DFT results

crystal  space group  case  theory  remark  maximum zone-center phonon frequency (no LO-TO splitting) [cm^-1]
BaNiO2  Cmcm  +3.6% shear strain between [001] and [010]  LDA  without LO-TO splitting  608
rhombohedral Ag2Mo  R-3m, rhombohedral  -  PBEsol  without LO-TO splitting  184